DFT results

NbTa$_{5}$N$_{6}$ [P-62m] by RPBE (remark: doubtful: it includes the strain energy of another functional's geometry) -> energy of mixing from TaN and NbN in the P-62m structure -8.222 meV/atom
ordered Ta$_{0.5}$Nb$_{0.5}$N [P321] by PBE (remark: doubtful: it includes the strain energy of another functional's geometry) -> energy of mixing from TaN and NbN in the P-62m structure -2.524 meV/atom